* bare (100)-oriented MgO substrate, etch step *Mg + *OH + HBr(g) → *Mg-Br + H2O(g) (HBr turning OH into H2O; once the site has reacted with 1 HBr), 1.41 nm² cell: RPBE//r²SCAN+rVV10 (remark: not checked against measurements; a barrierless path may exist) ΔE‡ relative to the adsorbed reactants 0.95 eV, ΔETS vs. isolated reactants 0.70 eV, backward barrier from the surface-bound products 0.06 eV, overall activation energy (maximum energy rise from any state to any later state, desorption included) 0.95 eV
* amorphous silicon nitride with 20 at.% incorporated H (SiN:H, simulated as Si44N62H26), reaction Si-N + CH3OH → Si-OCH3 + H-N of one molecule with one Si-N bond, at one 1.76 Å bond picked as typical, with the attacked Si bonded to 4 N, and the leaving N to 1 H and 2 Si at angles of 103° and 121° to the bond: PBE0-D3(BJ) on r²SCAN+rVV10 geometries (remark: the glass is a bond-switching model; the attacked bond doesn't fully break) calculated supercell bandgap at the Γ point in the transition state 5.97 eV, calculated product-state energy gap of the cell at the Gamma point 5.87 eV